Computed values

Cl replacing Ti at the (113) twin boundary in C54-phase TiSi2, replacing Ti at 0.2 Å from the GB plane, one solute per 0.72 nm² of boundary, axes chosen so that a < b < c | r²SCAN (remark: not checked against measurements; the solute relaxes over 1 Å off that site) | segregation energy from a substitutional site in bulk TiSi2 (negative if bound) -1.96 eV